{"formula": "gas-phase dissociation GaH2(NHMe) → GaH2 + NHMe", "xc": "r2SCAN-D4//ωB97X-D3(BJ)", "remark": "not checked against measurements", "0 K bond dissociation energy [eV]": 3.48}
{"formula": "amorphous 3:1:2 indium-gallium-zinc oxide", "case": "O atom (bonded to 3 In and 1 Zn; 3.22 Å from the defect) at an O vacancy (charge 0; the missing O was bonded to 2 In and 1 Ga; nearest metals In at 1.5 Å, In at 1.6 Å, Ga at 2.9 Å, Ga at 3.1 Å and In at 3.4 Å)", "xc": "LAK on r2SCAN geometries", "remark": "such values missed their lab check; a learned potential made the glass; it may ionize in a larger cell; includes a lasting rearrangement of the glass", "¹⁷O C_Q [MHz]": -1.76}
{"formula": "baddeleyite-type hafnium(IV) oxide", "case": "Co_i center, net spin 2 μB at charge +3 and 1 μB at charge +2", "xc": "DD-r2SCAN", "(3+/2+) CTL above the VBM [eV]": 1.51, "(3+/2+) CTL below the CBM [eV]": 5.07}
{"formula": "bare W(110)", "case": "surface W atom (bonded to 10 W, and to Cl of the adsorbate; 0.1 Å above the adsorbate-free surface's top heavy atom) beside intact adsorbed SiMe3Cl, coverage 0.88 per nm²", "xc": "PBEsol ΔSCF on r2SCAN+rVV10 geometries", "remark": "its lab check passed, but had no case like this; at best metastable, as a reacted form is lower", "BE(W 4f7/2) relative to the Fermi edge with single-line experimental calibration [eV]": 31.30, "XPS chemical shift of W 4f7/2 from the substrate component [eV]": -0.09}
{"formula": "amorphous 1:1:4 indium-gallium-zinc oxide", "case": "O atom (bonded to 1 Ga and 2 Zn at 1.79 to 1.94 Å), defect-free, quenched sample 1", "xc": "LAK on r2SCAN geometries", "remark": "such values missed their lab check; a learned potential made the glass", "¹⁷O C_Q [MHz]": 4.92}
{"formula": "amorphous Ga2O3", "case": "O atom (neighbours Ga at 1.90 Å (which has 4 O), Ga at 2.00 Å (4 O), Ga at 2.12 Å (4 O), Ga at 2.14 Å (5 O); 2.28 Å from the defect) at an O vacancy (charge 0; the missing O was bonded to 3 Ga; nearest metals Ga at 1.5 Å, Ga at 1.7 Å, Ga at 2.0 Å, Ga at 2.8 Å and Ga at 3.1 Å)", "xc": "r2SCAN ΔSCF", "remark": "not checked against measurements; a learned potential made the glass", "ΔBE(O 1s) relative to the O mean in the defect-free film [eV]": 0.64}
{"formula": "otherwise hydrogen-covered silicon (001)-(2×1) surface with SB steps in the nonrebonded configuration", "case": "reaction SiH3* + H* → SiH2* + H2(g) (elimination from an adsorbed fragment; the group's H leaves with the other site's H) at two neighbouring atoms of a step's edge (Si-SiH3 and Si-H), 4.73 nm² cell", "xc": "RPBE//r2SCAN+rVV10", "remark": "not checked against measurements; other bonds change too; the path's product lies well above the lowest", "net reaction energy to the desorbed, separated products [eV]": 1.96, "energy of reaction to the adsorbed products (desorption not included) [eV]": 1.97, "product desorption energy [eV]": -0.01}
{"formula": "the asymmetric 78° grain boundary (5 1 3)/(-5 2 1) in MnP-type NiSi", "xc": "PBEsol + Landauer transport", "remark": "the same calculation in r2SCAN missed its lab check on pure metals' clean boundaries; may not be converged", "resistance–area product (RA) [fΩ m²]": 1.50, "mean electron reflectance with the (5 1 3) grain as the incident side [%]": 48.8, "mean electron reflectance with the (-5 2 1) grain as the incident side [%]": 47.6, "G/A (Landauer) [×10¹⁵ S/m²]": 0.3222}
{"formula": "bare Au(111)", "case": "ordered monolayer of the thiol C2H6S (R-SH → RS* + ½ H2, R = ethyl), 5.49 molecules per nm², 2 per cell", "xc": "r2SCAN+rVV10 on rev-vdW-DF2 geometries", "remark": "this kind of calculation missed its lab check; without the metal adatoms that real thiolates bind; such changes were mostly too negative; without the herringbone reconstruction", "work function difference (coated minus uncoated) [eV]": -1.42}
{"formula": "clean (0001) surface of ruthenium", "case": "HfCl4 adsorbed on a full inhibitor layer of butanal (bound by butanal → C4H7O* + ½ H2; 3.8 per nm²), 1.57 nm² cell, gas at 10 Pa", "xc": "transition-state theory on r2SCAN+rVV10", "remark": "not checked against measurements; it binds more strongly between the inhibitors; with estimated vibrations", "common logarithm of the fraction of sites occupied by the intact molecule at equilibrium at 250 °C, disregarding reactions": -8.8}
{"formula": "gaseous WO(SiH3)(OH)Cl2", "xc": "ωB97X-D3(BJ)", "permanent electric dipole moment (μ) [D]": 2.57}
{"formula": "aqueous cleavage of the Ti-N bond of Ti(OOH)(OH)2-NHTi(OH)3 (a cluster model of titanium nitride in peroxide) by HF", "case": "3 further explicit waters, etchant at 1 mol/L, a path on which the metal first binds the new group", "xc": "LC-ωPBE-D3(BJ)/SMD//B3LYP-D4", "remark": "this method missed its lab check; the metal has fewer neighbors than in many solids, so may react far more easily than its film; the metal may hold too few waters; ωB97M-V's barriers on metals are below measured ones; forms with a further bridge, which can be much lower, were left out", "free energy of activation ΔG_act (25 °C, max. rise from reactants or any prior minimum) [kJ mol⁻¹]": 38.7, "log₁₀(k_TST/s⁻¹) per bond (25 °C, [etchant] = 1 M)": 6.0}
{"formula": "a-GaZnO (Ga:Zn = 5:1)", "case": "Ga atom (neighbours O at 1.81, 1.83, 1.85 and 1.86 Å; nearest metal Zn at 2.83 Å; 2.97 Å from the defect) at interstitial H (charge 0; as H on metal; nearest metals Zn at 1.9 Å, Ga at 2.2 Å, Ga at 2.8 Å, Ga at 2.9 Å and Ga at 3.0 Å)", "xc": "DFT-r2SCAN", "remark": "a learned potential made the glass; this method's Ga and In couplings were 30 to 70% too small in two measured radicals; the isotropic part lacks core polarization; this form is never the stable one in HSE06", "A_iso(⁶⁹Ga) [MHz]": -19.5, "smallest-magnitude principal value of the ⁶⁹Ga hyperfine tensor [MHz]": -18.0, "intermediate-magnitude principal value of the ⁶⁹Ga hyperfine tensor [MHz]": -20.0, "⁶⁹Ga HFC tensor principal value of greatest magnitude [MHz]": -20.4}
{"formula": "H at an interstitial site in amorphous In-Ga-Zn oxide (In:Ga:Zn = 1:2:1 at. ratio)", "case": "charge -1, as a hydroxyl whose O is bonded to Zn at 1.98 Å, Zn at 2.02 Å, In at 2.24 Å, with the next O 1.62 Å from H", "xc": "DFT-r2SCAN", "remark": "a learned potential made the glass; this method's wavenumbers just missed their lab check", "harmonic O–H bond-stretching wavenumber [cm-1]": 3072, "bond length d(O-H) [angstrom]": 0.997, "Bader charge of H [e]": 0.62}
{"formula": "the gas-phase dissociative electron attachment e⁻ + MoHF → MoH⁻ + F", "xc": "CCSD(T)//ωB97X-D3(BJ)", "remark": "not checked against measurements; a ground state's spin is unsure; spin-contaminated", "minimum energy thermochemically required for the reaction at 0 K [eV]": 4.44}
{"formula": "Ga dangling bond with two As and one O back-bond near the Al2O3/Ga-terminated GaAs(001) interface", "case": "0.5 Å into the GaAs from interface 2, the lower cation-terminated (001) face of GaAs against Al2O3, total charge 0, reaction: Ga-H → bare Ga + H on a nearby anion", "xc": "r2SCAN + transition-state theory with a kT/h prefactor", "remark": "one path at one site in one model; not checked against measurements", "log10 of the zero-point-energy-corrected forward reaction frequency in Hz (s⁻¹) at 125 °C": -5.3, "log10 of the zero-point-energy-corrected forward reaction frequency in Hz (s⁻¹) at 400 °C": 2.3}
{"formula": "aqueous cleavage of the Si-O bond of Si(OSiH3)F2-OSiH3 (a cluster model of SiO2) by water (helped by NH4⁺)", "case": "3 further explicit waters, etchant at 1 mol/L, associative path", "xc": "LC-ωPBE-D3(BJ)/SMD//B3LYP-D4", "remark": "this method missed its lab check", "ΔG(separated reactants → adduct Int4) at 25 °C [kJ mol⁻¹]": 52.8, "G(TS4) − G(separated reactants) for Si-O cleavage at 25 °C [kJ mol⁻¹]": 58.7, "G_rel of the product complex (25 °C, reference: infinitely separated reactants) [kJ mol⁻¹]": 39.6}
{"formula": "amorphous Hf0.5Zr0.5O2/amorphous SiO2 heterostructure", "case": "model's 6 O atoms bonded to three Hf in the amorphous Hf0.5Zr0.5O2 in a stack", "xc": "PBEsol on HSE06 geometries", "remark": "atoms' shifts narrowly missed their lab check; one small model of the interface", "mean initial-state O 1s binding energy shift relative to the average in the amorphous Hf0.5Zr0.5O2 interior [eV]": -0.11, "minimum O 1s binding-energy shift in the initial-state approximation, referenced to the mean line inside the amorphous Hf0.5Zr0.5O2 layer [eV]": -0.45, "upper end of the range of initial-state O 1s binding-energy shifts from the average line inside the a-Hf0.5Zr0.5O2 [eV]": 0.09}
{"formula": "fluorinated (0001)-oriented alpha-phase Al2O3, fluorine areal density 10.2×10¹⁴ cm⁻²", "case": "reaction Al* + 3 F* + TMEDA(g) → Al vacancy + AlF3(TMEDA)(g) (TMEDA = tetramethylethylenediamine) at a top Al atom (originally bonded to 3 F and 3 O), in a rebuilt form of the surface, 1.37 nm² cell", "xc": "HSE06-D3(BJ)//r2SCAN+rVV10", "remark": "not checked against measurements; the starting site has a lower form; the surface has many rebuilt forms, and lower ones may exist", "overall energy of reaction per atom etched [eV]": 2.42}
{"formula": "tetragonal (P42/nmc) ZrO2 with Sc on 3.12% of the cation sites and Nb on 3.12% of the cation sites", "case": "stress-free, one quasi-random Zr30ScNbO64 cell", "xc": "r2SCAN+rVV10", "density [g cm⁻³]": 6.037, "effective polar optical phonon frequency [cm-1]": 206}
{"formula": "5-layer stack of WS2 in AbA BcB CbC AcA CbC stacking", "case": "sites lettered from the bottom, anions in capitals", "xc": "r2SCAN+rVV10", "remark": "not checked against measurements", "avg. ESP at layer 5 atoms minus avg. ESP at layer 4 atoms (bottom-up numbering) [mV]": -60.6, "sheet density of electrons donated by layer 4 to layer 5 above [×10¹² cm⁻²]": 1.74}
{"formula": "D022 HfGa3", "sg": "I4/mmm", "xc": "RPBE + Boltzmann transport", "remark": "the same calculation in r2SCAN missed its lab check", "electrical resistivity due to phonon scattering at 295 K, current along a [μΩ·cm]": 12.3, "c-axis phonon-limited resistivity at 295 K [μΩ·cm]": 13.9, "orientationally averaged phonon-limited resistivity at 295 K [μΩ·cm]": 12.8}
{"formula": "gas-phase dissociation BF3(py) → BF3 + pyridine", "case": "py: pyridine", "xc": "r2SCAN-D4//ωB97X-D3(BJ)", "remark": "not checked against measurements", "0 K bond dissociation energy [eV]": 1.05}
{"formula": "cubic carbon", "sg": "Fd-3m", "case": "Sb substituting for C at an intrinsic stacking fault (ISF) on (111), charge +1, relative to its site in the bulk", "xc": "r2SCAN (VASP)", "remark": "not checked against measurements", "relative energy of the site with local hexagonal stacking at a distance of 0.3 Å from the middle of the fault [eV]": -0.799, "relative energy of the site with local hexagonal stacking at a distance of 1.8 Å from the middle of the fault [eV]": -0.392, "site energy at 2.3 Å from the fault center (cubic stacking) [eV]": -0.341, "site energy at 3.9 Å from the fault center (cubic stacking) [eV]": 0.069, "site energy at 10.1 Å from the fault center (cubic stacking) [eV]": -0.001}
{"formula": "SiO2 on biaxially strained Si0.75Ge0.25(110) (in-plane lattice constant of Si)", "case": "Si dangling bond (backed by three Si, a centre of the Pb family) near the interface, 0.9 Å into the Si0.75Ge0.25 from interface 1, total charge 0, reaction: Si• + HCl → Si-Cl + H", "xc": "r2SCAN + harmonic transition-state theory", "remark": "one path at one site in one model; the released atom ends up bonded, not free; only H's modes are counted; no tunnelling; not checked against measurements", "kH/kD for the forward reaction at 125 °C": 3.6, "kH/kD for the forward reaction at 400 °C": 2.2}
{"formula": "[Au(CH4N2S)2]⁺(aq)", "case": "linear, singlet, ligand bound by 2 S; ligand, in any protonation state: thiourea", "xc": "ωB97M-V/SMD//B3LYP-D4 with no outer waters", "Wiberg bond index (WBI) for Au–S(ligand)": 0.46}
{"formula": "thin melt-quenched Al2O3 film on hcp Ru(0001)", "case": "layer of 49 atoms per nm², mean of 2 samples, 101 Å² surface cell", "xc": "DFT-r2SCAN", "remark": "a learned potential made the layer", "average Ru–Al bond length between deposited atoms and the substrate [angstrom]": 2.85, "average Ru–O bond length between deposited atoms and the substrate [angstrom]": 2.13}
{"formula": "intermediate of the gas-phase ligand exchange Ni(CH2CHCH2)Cp + Al(CH3)2Cl → NiCpCl + Al(CH2CHCH2)(CH3)2", "case": "singlet, with both the old and the new bonds", "xc": "ωB97M-V//ωB97X-D3(BJ)", "remark": "not checked against measurements; spin-contaminated", "relative enthalpy at 298 K (vs. separated reactants) [kJ mol⁻¹]": -33.5}
{"formula": "gallium mononitride", "sg": "P63mc", "case": "ordered In-for-Ga substitution (1 per 6 Ga sites), wurtzite structure, neutral Ga5InN6 cell of symmetry P31m, in shear on (10-10) along [-12-10], other stresses relaxed", "xc": "DFT-r2SCAN", "remark": "on a coarse k-mesh that may miss the band edges", "bandgap between the highest occupied and lowest unoccupied states at the maximum of the r2SCAN stress–strain curve (zero if the guest species contributes free carriers) [eV]": 1.14}
{"formula": "P-4m2 phase of Si3Ge with bismuth substituted for 2.08% of its germanium atoms (2.5×10²⁰ dopants per cm³)", "case": "ordered alloy, periodic array of neutral dopants, at the undoped r2SCAN lattice, no spin-orbit coupling", "xc": "DFT-r2SCAN", "remark": "the same calculation in HSE06 missed its lab check", "optical mass for the same number of electrons added to the frozen bands of the undoped host [m₀]": 0.435, "bare plasma frequency ωp of the pristine host under rigid-band n-type doping to the same carrier density [eV]": 0.892}
{"formula": "TiN", "sg": "Fm-3m", "case": "Ar migration by the interstitial mechanism, at rest Ar takes a site of N and pushes that atom out, under 1 bar of Ar, as if the solution stayed dilute and no compound formed", "xc": "r2SCAN + harmonic transition-state theory", "remark": "not checked against measurements; the small cell strains the interstitial, raising its energy; the small cell strains the saddle, raising its energy", "log₁₀ of the permeability Φ (atoms m⁻¹ s⁻¹) at 100 °C": -205.9, "log₁₀ of the permeability Φ (atoms m⁻¹ s⁻¹) at 400 °C": -107.3, "log₁₀ of the permeability Φ (atoms m⁻¹ s⁻¹) at 800 °C": -61.6}
{"formula": "Na adatom on freestanding N-doped divacancy graphene with 4 N atoms substituted at the vacancy edge", "xc": "rev-vdW-DF2 on r2SCAN+rVV10 geometries", "remark": "not checked against measurements; leaving the opening costs more", "ΔE‡ for passage through the sheet, relative to the landing site [eV]": 1.01}